AlGaAs2 (Pmn21); r2SCAN0; calculated minimum vertical band gap 2.755 eV
Ca2SbPO6 (Fm-3m, no. 225), at 8 GPa; HSE06@PBE; calculated bandgap energy 2.92 eV
HgZn2In (F-43m, no. 216); GGA-PBEsol; E_f 0.18 eV/atom
PtPdNi2Si4 (Pm, no. 6), (010) plane strained biaxially by +1%; LAK; electronic DOS in a window of about ±0.2 eV centered on the Fermi energy 0.305 states/eV per atom
ordered In0.5Sc0.5N (P3m1, no. 156); WC; electron effective mass m* 0.20 m_e
TiPt2S2Se4, free-standing 2D crystal, +2% uniaxial strain along the shortest lattice vector; LDA; calculated minimum vertical band gap 0.800 eV
Cd5MgS5Se (P31m, no. 157); PET-OMat-S (machine-learned potential); E_f -0.76 eV/atom
GeSb2SeTe3, free-standing 2D crystal, uniaxial Δa/a0 = +1% at fixed transverse dimensions, with a the shortest lattice vector; LDA (remark: doubtful); ionization energy 5.25 eV
rock-salt SnTe (Fm-3m, no. 225), (110) plane strained biaxially by -1%; GGA-PBEsol; crystal density 6.708 g/cm3; ⟨dNN⟩ 3.106 Å; minimum distance from Sn to its nearest neighbors 3.106 Å; maximum first-shell bond length around tin 3.133 Å; out-of-plane strain ε⊥ for the (110) orientation 0.689 %; vs experiment: unstrained SnTe (Fm-3m): density 6.5 g/cm³
As2FeAlO6 (R3m); GGA-PBEsol; electron effective mass m* 2.91 m_e
LuInGa2O6 (P-3m1); PET-OMat-S (machine-learned potential); lowest zone-center optical phonon frequency (negative if imaginary) 76.27 1/cm
TiTa (Cmmm, no. 65); LDA; lowest zone-center optical phonon frequency (negative if imaginary) 32.22 1/cm